Within r2SCAN, Cl1 Cu1 in I41/amd (temperature: 600, doping: 21) is found to have a maximum n-type power factor along the best axis at 600 K (τ = 10 fs) of 7.0 μW/(cm K²), a hole conductivity effective mass at p = 10²¹ cm⁻³ and 600 K of 9.27 m₀, a Fermi surface complexity factor at a hole concentration of 10²¹ cm⁻³ and 600 K of 0.6 and a (S²σ)_max for hole doping along the highest-PF axis (CRTA, τ = 10 fs, T = 600 K) of 18.8 μW/(cm K²). Within r2SCAN, Cl6 Sn1 Tl2 in Fm-3m (temperature: 600, doping: 21) is found to have a maximum n-type power factor along the best axis at 600 K (τ = 10 fs) of 7.3 μW/(cm K²), a hole conductivity effective mass at p = 10²¹ cm⁻³ and 600 K of 1.96 m₀, a Fermi surface complexity factor at a hole concentration of 10²¹ cm⁻³ and 600 K of 4.7 and a (S²σ)_max for hole doping along the highest-PF axis (CRTA, τ = 10 fs, T = 600 K) of 67.0 μW/(cm K²). Within r2SCAN, Ba1 H6 Si1 in R-3m (temperature: 600, doping: 21) is found to have a maximum n-type power factor along the best axis at 600 K (τ = 10 fs) of 10.2 μW/(cm K²), a hole conductivity effective mass at p = 10²¹ cm⁻³ and 600 K of 1.21 m₀, a Fermi surface complexity factor at a hole concentration of 10²¹ cm⁻³ and 600 K of 2.5 and a (S²σ)_max for hole doping along the highest-PF axis (CRTA, τ = 10 fs, T = 600 K) of 35.0 μW/(cm K²).